First-principles data

| Formula | Space group | Functional | Remark | Result |
|---|---|---|---|---|
| triclinic Li₃MnV(PO₄)₂F₂ | P1̄ | r2SCAN+U shifted to the HSE06 gap | - | RI at 589 nm (12° from the c axis) 1.62; n (λ = 589 nm, E at 43° to b) 1.70; principal refractive index at 589 nm (47° from a) 1.83 |
| KMgRuCl6 | P312 | r2SCAN+rVV10 shifted to the HSE06 gap | - | n_⊥c (λ = 589 nm) 1.89; RI at 589 nm (along c) 1.81 |
| GdBe2B4O8(BO3) | Pna21 | r²SCAN | - | NN B–O separation 1.35 Å; NN Be–O separation 1.60 Å; NN Gd–O separation 2.32 Å |
| monoclinic ordered Y₃GeTe₁.₅Se₀.₅ | C2/m | r2SCAN+rVV10 | - | Y-4d N(E_F) per eV per Y atom 0.55; Ge-4s N(E_F) per eV per Ge atom 0.003; Ge-4p N(E_F) per eV per Ge atom 0.092; Te-5s N(E_F) per eV per Te atom 0.003; Te-5p N(E_F) per eV per Te atom 0.072; Se-4p N(E_F) per eV per Se atom 0.049 |
| tetragonal LaY₂In | P4/mmm | r²SCAN | - | ε_2^inter(0.5 eV) 23; ε_2^inter(0.75 eV) 27; ε_2^inter(1 eV) 29; ε_2^inter(1.25 eV) 28; ε_2^inter(1.5 eV) 27; ε_2^inter(2 eV) 19 |
| SrPd2Sn2 | P21/m | r²SCAN | - | unscreened plasma frequency 4.87 eV; rms Fermi velocity ⟨v_F²⟩^(1/2) 6.77 ×10⁵ m/s; product of resistivity and mean free path 14.4 ×10⁻¹⁶ Ω m²; minimum plasma frequency 3.45 eV; largest intraband plasma frequency 5.49 eV; resistivity–mean free path product along the best axis 11.1 ×10⁻¹⁶ Ω m² |
| monoclinic Na₃RuO₄ | C2/m | r²SCAN | - | E_form -1.60 eV atom⁻¹ |
| Ag2PdF7 | C2/c | r²SCAN | - | conduction-band effective mass 4.70 m_e |
| rhombohedral Sr₄BiO₆ | R3̄c | r²SCAN | - | absolute value of the nuclear quadrupole coupling constant of oxygen 3.44 MHz; highest nuclear quadrupole resonance frequency of oxygen 1.02 MHz |
| UAu2Sn | I4/mmm | r²SCAN | - | Fermi-level density of states 0.42 per eV per atom |
| tetragonal PdAuSb | I4mm | r²SCAN | - | Pd-site V_zz -3.11 ×10²¹ V/m²; electric field gradient asymmetry η at the palladium nucleus 0.00; absolute value of the nuclear quadrupole coupling constant of palladium 49.7 MHz; highest nuclear quadrupole resonance frequency of palladium 14.9 MHz; Sb-site V_zz -10.9 ×10²¹ V/m²; electric field gradient asymmetry η at the antimony nucleus 0.00 |
| tetragonal MnFeRhAl | P4̄m2 | r²SCAN | - | Fe-site V_zz 6.21 ×10²¹ V/m²; electric field gradient asymmetry η at the iron nucleus 0.29; Rh-site V_zz 3.74 ×10²¹ V/m²; electric field gradient asymmetry η at the rhodium nucleus 0.75 |
| monoclinic Tl₃HoSc₂Te₆ | C2/m | HSE | 4f levels left out | calculated bandgap energy 0.67 eV |
| Li4ZnFeO6 | C2 | r2SCAN+U | - | E above hull 50 meV atom⁻¹; ρ 3.98 g/cm³ |
| monoclinic CaAsP | Cc | r²SCAN | - | E_form -0.85 eV atom⁻¹ |
| Cr3B7O13Cl | F-43c | HSE | - | calculated E_g^dir 4.62 eV |